{"compound": "Ca3Al2Sb4", "space_group": "Pnnm, No. 58", "method": "r²SCAN+rVV10", "effective hole mass parallel to a [mₑ]": 0.11, "hole effective mass along the b axis [mₑ]": 0.44, "effective mass of holes in the c direction [mₑ]": 0.52}